Computed values

| formula | space group | system | functional | remark | result |
|---|---|---|---|---|---|
| tetragonal Au$_{3}$Cu$_{2}$(110) surface | I4/mmm | film thickness 8.0 Å | BEEF-vdW | - | electronic density of states near the Fermi level (within about 0.2 eV) 0.289 states/eV per atom |
| monoclinic ScCu$_{9}$Al$_{2}$ | C2/m | neutral vacancy on the Cu sublattice (7-fold site), 36-atom supercell | HSE06 hybrid DFT | doubtful: a label or description may not fit the structure that was computed | electronic density of states near the Fermi level (within about 0.4 eV) 0.346 states/eV per atom |